Formula	Symmetry	Case	Theory	Remark	Result
Mg3ZnO4	C2/m	-	r2SCAN	-	calculated max. energy gap near E_F 3.784 eV; calculated electronic gap between occupied and empty levels 3.784 eV
trigonal HfZrS3Se	P3m1, No. 156	neutral S interstitial, 24-atom simulation cell	HSE06	-	calculated max. energy gap near E_F 1.162 eV; calculated electronic gap between occupied and empty levels 1.162 eV
rhombohedral sodium nitrate	R32, No. 155	Si atom occupying a N lattice site, 1/9 substitution	PBE0	-	calculated max. energy gap near E_F 3.740 eV; calculated electronic gap between occupied and empty levels 1.613 eV; net magnetic moment of the simulation cell (spin only) 1 μ_B; largest single-site spin moment (m_max) 0.302 μ_B
Mg6ZnS7	R-3m	neutral S-on-Mg antisite (site 3 of 3), 42-atom cell	r2SCAN+D3(BJ)	doubtful	calculated max. energy gap near E_F 0.590 eV
monoclinic SiGe2N4	P21/m, No. 11	Ga atom occupying a Si lattice site, 1/4 substitution	PBE+D3	doubtful: the moment doesn't fit the electron count, so bands are partly filled on this k-mesh	calculated max. energy gap near E_F 2.429 eV; calculated electronic gap between occupied and empty levels 0.000 eV
CdZn2Te3	P3m1	In substituting for Zn (site 1 of 2), 1 in 8	r2SCAN	doubtful: the moment doesn't fit the electron count, so bands are partly filled on this k-mesh	calculated max. energy gap near E_F 0.862 eV; calculated electronic gap between occupied and empty levels 0.000 eV
rhombohedral ordered Mg0.8Zn0.2O	R-3m, No. 166	Cu atom occupying a Zn lattice site, 1/4 substitution	PBE	-	calculated max. energy gap near E_F 1.724 eV; calculated electronic gap between occupied and empty levels 0.390 eV
monoclinic TaSbO5	Pm, No. 6	N atom occupying an O lattice site (next to 2 Sb), 1/20 substitution	HSE06	-	calculated max. energy gap near E_F 2.953 eV; calculated electronic gap between occupied and empty levels 2.953 eV; net magnetic moment of the simulation cell (spin only) 1 μ_B; largest single-site spin moment (m_max) 0.731 μ_B